Simulation summary

Calculations on the (110) surface plane of intermetallic V<sub>2</sub>Sn (I4/mmm, No. 139) (6.9 Å film) with r2SCAN yield a density of electronic states g(E) within roughly 0.2 eV on either side of the Fermi level of 1.336 states/eV per atom. Calculations on the (11-20) surface of ZrNbW2N4 (P-6m2) (4.4 Å film) with r2SCAN yield a density of electronic states g(E) within roughly 0.2 eV on either side of the Fermi level of 0.443 states/eV per atom. Calculations on the (101) surface of Ti6CBi2 (I4/mmm) (14.5 Å film) with HSE06 (remark: doubtful: the average over energy may be far from the value at the Fermi level itself, and can even change the other way) yield a density of electronic states g(E) within roughly 0.2 eV on either side of the Fermi level of 0.498 states/eV per atom. With r2SCAN, we obtain for the (101) surface plane of europium iron phosphide EuFe<sub>2</sub>P<sub>2</sub> (I4/mmm, No. 139) (10.6 Å film) a density of electronic states g(E) within roughly 0.2 eV on either side of the Fermi level of 0.611 states/eV per atom and a spin polarization ratio near the Fermi energy of 48.71 %. With r2SCAN, we obtain for NpAsTe (P4/nmm, No. 129) a density of electronic states g(E) within roughly 0.2 eV on either side of the Fermi level of 1.384 states/eV per atom, a spin polarization ratio near the Fermi energy of 88.50 % and a largest atomic spin magnetic moment of 3.487 μ_B. Calculations on a (11-20)-oriented film of rubidium palladium fluoride RbPdF<sub>6</sub> (about 8 Å thick (on the ordered crystal's own axes), with Br for the outermost F) with r2SCAN (remark: doubtful: the average over energy may be far from the value at the Fermi level itself, and can even change the other way) yield a density of electronic states g(E) within roughly 0.2 eV on either side of the Fermi level of 0.683 states/eV per atom. With optB88-vdW, we obtain for the (100) surface plane of niobium iridium silicide Nb<sub>2</sub>IrSi<sub>2</sub> (P4/mbm, No. 127) (6.1 Å film) a density of electronic states g(E) within roughly 0.2 eV on either side of the Fermi level of 0.669 states/eV per atom. With GAM, we obtain for the (001) surface plane of intermetallic AgZn<sub>4</sub> (I4/mmm, No. 139) (9.6 Å film) (remark: doubtful) a density of electronic states g(E) within roughly 0.2 eV on either side of the Fermi level of 0.415 states/eV per atom. With BLYP, we obtain for the (111) surface plane of francium tantalum chloride Fr<sub>2</sub>TaCl<sub>6</sub> (Fm-3m, No. 225) (18.0 Å film) a density of electronic states g(E) within roughly 0.2 eV on either side of the Fermi level of 1.377 states/eV per atom. With PBEsol+SOC, we obtain for intermetallic Hf<sub>2</sub>IrCo<sub>2</sub> (P4/mbm, No. 127) a density of electronic states g(E) within roughly 0.2 eV on either side of the Fermi level of 0.852 states/eV per atom. Calculations on the (110) surface plane of intermetallic VNiGa<sub>2</sub> (P4/mmm, No. 123) (3.8 Å film) with r2SCAN yield a density of electronic states g(E) within roughly 0.2 eV on either side of the Fermi level of 0.698 states/eV per atom. Calculations on the (11-20) surface of Ir3Zn (P-6m2) (5.4 Å film) with r2SCAN yield a density of electronic states g(E) within roughly 0.2 eV on either side of the Fermi level of 1.142 states/eV per atom. Calculations on the (0001) surface plane of intermetallic Cu<sub>2</sub>Sn<sub>3</sub> (P6<sub>3</sub>/mmc, No. 194) (12.6 Å film) with LDA yield a density of electronic states g(E) within roughly 0.2 eV on either side of the Fermi level of 0.504 states/eV per atom. Calculations on Zr3IrRh2Zn3 (P-62m) with vdW-DF3-opt1 yield a density of electronic states g(E) within roughly 0.2 eV on either side of the Fermi level of 0.802 states/eV per atom. With PBEsol, we obtain for the (11-20) surface plane of intermetallic RhCu<sub>2</sub>Al<sub>3</sub> (P-3m1, No. 164) (8.4 Å film) (remark: doubtful) a density of electronic states g(E) within roughly 0.2 eV on either side of the Fermi level of 0.358 states/eV per atom. With HISS, we obtain for the (100) surface plane of intermetallic Mg<sub>5</sub>LaY<sub>2</sub> (I4/mmm, No. 139) (13.2 Å film) a density of electronic states g(E) within roughly 0.2 eV on either side of the Fermi level of 0.763 states/eV per atom. Calculations on intermetallic ZrNi<sub>2</sub>In<sub>5</sub> (I4/mmm, No. 139) with PBEsol yield a density of electronic states g(E) within roughly 0.2 eV on either side of the Fermi level of 0.368 states/eV per atom, a G<sub>Hill</sub> of 49.94 GPa, a VRH-averaged elastic modulus E of 128.9 GPa, a c<sub>11</sub> of 163.9 GPa, a c<sub>12</sub> of 66.09 GPa and a c<sub>13</sub> of 77.41 GPa. Calculations on the (010) surface of TaMoN (Cm) (7.3 Å film) with r2SCAN yield a density of electronic states g(E) within roughly 0.2 eV on either side of the Fermi level of 0.557 states/eV per atom. Calculations on the (100) surface plane of intermetallic NiCu<sub>2</sub>Al (I-4m2, No. 119) (9.1 Å film) with WC yield a density of electronic states g(E) within roughly 0.2 eV on either side of the Fermi level of 0.464 states/eV per atom. With r2SCAN, we obtain for the (110) surface of LaAgZn2 (Fm-3m) (9.7 Å film) a density of electronic states g(E) within roughly 0.2 eV on either side of the Fermi level of 0.771 states/eV per atom. With r2SCAN+D3(BJ)-ATM+SOC, we obtain for a freestanding sheet of palladium tin telluride Pd<sub>5</sub>SnTe<sub>2</sub> (I4/mmm, No. 139) (2 layers) a density of electronic states g(E) within roughly 0.2 eV on either side of the Fermi level of 0.414 states/eV per atom. Calculations on the (101) surface plane of MoSi2-type Au<sub>2</sub>Al (12.4 Å film) with vdW-DF yield a density of electronic states g(E) within roughly 0.2 eV on either side of the Fermi level of 0.250 states/eV per atom. With r2SCAN, we obtain for the (110) surface of ZrTi2Nb6 (C2/m) (8.3 Å film) a density of electronic states g(E) within roughly 0.2 eV on either side of the Fermi level of 1.166 states/eV per atom. With HSE06, we obtain for intermetallic Ba<sub>2</sub>AgIn<sub>2</sub> (C2/m, No. 12) a density of electronic states g(E) within roughly 0.2 eV on either side of the Fermi level of 0.506 states/eV per atom.